[rev-vdW-DF2] Zr-doped ferromagnetic Co(0001) (one Co site substituted, 4.0 Å below the surface): height of Zr above the clean surface's top atoms = -3.91 Å, displacement of Zr from the lattice site = 0.06 Å, distance from Zr to the nearest Co = 2.54 Å, Bader charge of Zr = 1.27 e, change in the slab's magnetic moment = -4.3 μB, largest displacement of a host atom = 0.18 Å